First-principles data

amorphous InGaZnO4 (cooled at 3 K/ps), In atom (bonded to 6 O at 2.10 to 2.29 Å), defect-free, quenched sample 8 / HSE06 on r²SCAN geometries (remark: such values missed their lab check, which had only other elements; a learned potential made the glass) / C_Q (e²qQ/h) of ¹¹⁵In: -277 MHz